Crystal  Symmetry  Case  Method  Remark  Calculated band gap [eV]  measured
tungsten (W)  Pm3̄n  (110) facet, slab thickness = 11.6 Å  HSE03  -  0.00  bulk W (β, Pm-3n): band gap = 0 eV (a metal, no gap)
ZrNiCuAl  F4̄3m  (110) facet, slab thickness = 4.3 Å  HSE12s  -  0.32  -
CsAgBr2  -  (100) film, about 10 Å thick  HSEsol  -  3.41  -
AlAsSiS  P3m1  sheet, 1 layer  r2SCAN+D3(BJ)  -  2.08  -
BaSr₂Mg₂In₂  R3̄m  (112̄0) facet, slab thickness = 7.8 Å  DFT-PBEsol  -  0.00  -
Zr₃Ta₂C₅  C2/m  (100) facet, slab thickness = 14.0 Å  HSEsol  -  0.00  -
HfTiN  C2/m  (001) facet, slab thickness = 19.4 Å  MS-B86bl  -  0.00  -
Ba₂AuSi  R3m  -  DFT-HSE06  -  0.00  -
orthorhombic cesium lead chloride  Pnma  -  DFT (LDA)  -  2.99  -
SnPbSi6C4Ge4  Amm2  -  GFN1-xTB (tight binding)  -  0.00  -
HfPd₂Au₆  -  (100) thin film, thickness t ≈ 12 Å (ordered-cell indices), Hg substitution at the outermost Au sites  HSEsol  -  0.00  -
W₅As₄  I4/m  (110) facet, slab thickness = 20.3 Å  HISS  -  0.00  -
sodium ozonide (NaO₃)  Imm2  (110) facet, slab thickness = 13.4 Å  HISS  -  0.00  -
Ta₂Nb₂CrN₅  I4mm  (110) facet, slab thickness = 8.6 Å  r2SCAN+rVV10  not the ground state  0.00  -
VW₈  I4/mmm  (100) facet, slab thickness = 9.4 Å  HISS  -  0.00  -
Sn₂GeS₂Se₄  -  two-dimensional (2D) nanosheet  DFT (LDA)  -  0.43  -